Calculated properties

formula; space group; system; theory; remark; substitution energy [eV]
CoAl2; P4/mmm; substitutional Cd impurity at the Al site, 1 in 16; r²SCAN+SOC; doubtful: it includes the strain energy of another functional's geometry; 1.18